Calculated properties

Within r2SCAN on HSE06 geometries, the nitrogen vacancy next to a substitutional boron impurity at the aluminum site in 2H-aluminum nitride (charge 0, spin 1/2, about Cs symmetry, nucleus: Al with 4 N at 1.88 to 1.91 Å, 2.87 Å from the atom with the most spin, mean of 2 alike, the lower in isotropic coupling's size of 2 such) (remark: the isotropic part lacks core polarization) is found to have an isotropic ²⁷Al hyperfine coupling a of 14.4 MHz and an axial ²⁷Al hyperfine coupling b (A∥ = a + 2b) of 1.74 MHz.